crystal, space group, theory, mean S–neighbor distance (7 nearest neighbors) [Å], mean Se–neighbor distance (7 nearest neighbors) [Å]
Ag4Li4Se3S, Cm, r²SCAN, 2.514, 2.614